First-principles data

compound & case & theory & remark & log10 of the forward rate constant in s⁻¹ (200 °C) & log10 of the forward rate constant in s⁻¹ (300 °C) & log10 of the forward rate constant in s⁻¹ (400 °C) \\
\hline
surface reaction CH$_{3}$CH(CH$_{3}$)OH_ads → CH$_{3}$CH(CH$_{2}$)OH_ads + H_ads on Rh(111) with 9.9 × 10¹⁴ cm⁻² of preadsorbed F & 1.01 nm² surface supercell & harmonic transition-state theory on RPBE//rev-vdW-DF2 & may be too fast, as any rise to the separated fragments isn't counted & 2.9 & 4.6 & 5.8 \\